| Compound | Space group | Case | observed | Method | Result |
|---|---|---|---|---|---|
| Li5H3 | P-3m1 | - | - | rev-vdW-DF2 | magnetic moment per atom 0.00 μ_B/atom |
| BaGeO3 (barium germanate) | P-1, no. 2 | - | BaGeO3 (hexagonal): density = 4.73 g/cm³ | r2SCAN+rVV10 | mass density 5.06 g/cm3; cohesive energy 5.50 eV per atom |
| NaMgZn3P3 | R3m, no. 160 | - | - | PBEsol | maximum eigenvalue of the hole effective-mass tensor 6.65 m_e; DOS effective mass md* for holes 1.35 m_e; separation ΔE between the top valence band and the next lower band at the hole band edge 0.00 eV; closest approach in energy of the top valence band to the next lower band around the VBM 0.00 eV; electron Fermi surface complexity factor 3.3 |
| Li3Pd4Pb | P4/mmm, no. 123 | - | - | r²SCAN | r2SCAN resistivity of a square wire of width 8 nm at 300 K 13.1 micro-ohm cm |
| Na2PdPt | Fm-3m, no. 225 | - | - | LDA | magnetic moment per atom 0.00 μ_B/atom |
| Sr2NI (strontium nitride iodide) | R-3m, no. 166 | - | - | r2SCAN+rVV10 | electron effective mass for density of states calculations 1.24 m_e; minimum directional electron effective mass 0.48 m_e; maximum directional electron effective mass 0.57 m_e; energy separation to the next conduction band at the CBM 1.33 eV; DOS effective mass md* for holes 23.03 m_e; smallest principal effective mass of holes 7.50 m_e |
| SrCa2Mg6N6 | P-31m, no. 162 | - | - | an independent-particle absorption spectrum (r2SCAN, shifted to HSE06's gap) | birefringence at 589 nm 0.096; refractive index at a wavelength of 589 nm 2.33; calculated optical absorption edge minus bandgap 0.04 eV |
| MgZnTh2N4 | Pmc21, no. 26 | - | - | HSE06 | calculated bandgap energy 1.42 eV |
| DyScOS2 | P4/nmm, no. 129 | temperature: 300 | - | r²SCAN | largest principal value of the r2SCAN BTE lattice thermal conductivity tensor at 300 K 10.68 W m-1 K-1; isotopically pure average lattice thermal conductivity at 300 K (r2SCAN, BTE) 7.65 W m-1 K-1; relative weight of four-phonon processes in the scattering of heat-conducting phonons at 300 K (r2SCAN Boltzmann transport) 12 %; κ-weighted median phonon MFP (r2SCAN, BTE, 300 K) 14.2 nm |
| PbZrF6 (lead hexafluorozirconate) | P2/c, no. 13 | - | - | HSE06 | calculated minimum vertical gap between the valence and conduction bands 6.67 eV; calculated energy gap including spin-orbit interaction 6.09 eV |
| LiLuO2 | R-3m | - | - | HSE06 | mean atomic volume 11.6 Å³ per atom |
| Cu2MgHfSe4 | P-3m1, no. 164 | - | - | r²SCAN | formation energy from the elements -0.93 eV per atom |